When the hydrogen interstitial (H_i) in RuCd2Cl6 [Pnnm] is calculated with the study of a defect (r2SCAN+rVV10, against HSE06's band edges), the defect's formation energy in mid-gap, under the growth that favours it is 1.78 eV.
When the fluorine interstitial (F_i) in orthorhombic BeSiN2 is calculated with the study of a defect (r2SCAN, against HSE06's band edges), the defect's formation energy in mid-gap, under the growth that favours it is 6.06 eV and the mid-gap cost of interstitial F from its element is 1.77 eV.
When lanthanum-site copper (Cu_La) in GaLa2N3 [C2/c] is calculated with the study of a defect (r2SCAN, against HSE06's band edges), the defect's formation energy in mid-gap, under the growth that favours it is 3.27 eV.
When the hydrogen interstitial (H_i) in AlBe2HgCuTe5 [C222] is calculated with the study of a defect (r2SCAN, against HSE06's band edges), the defect's formation energy in mid-gap, under the growth that favours it is 1.36 eV.
We ran the study of a defect (r2SCAN+rVV10, against HSE06's band edges, with one trapped carrier's self-interaction removed) on P on S's site in Rb5Li4CuMg2Zn3TeS9 [Imm2] and found that its defect's formation energy in mid-gap, under the growth that favours it is 1.26 eV.
We ran the study of a defect (r2SCAN+rVV10, against HSE06's band edges) on indium-site cadmium (Cd_In) in InTlS2 [P2_12_12_1] and found that its defect's formation energy in mid-gap, under the growth that favours it is -0.23 eV.
We ran the study of a defect (r2SCAN, against HSE06's band edges) on oxygen-site fluorine (F_O) in LuAlB2O6 [R-3] and found that its defect's formation energy in mid-gap, under the growth that favours it is 1.12 eV.
When the chlorine interstitial (Cl_i) in Al3ScO6 [R3] is calculated with the study of a defect (r2SCAN, against HSE06's band edges), the defect's formation energy in mid-gap, under the growth that favours it is 8.14 eV and the mid-gap cost of interstitial Cl from its element is 6.94 eV.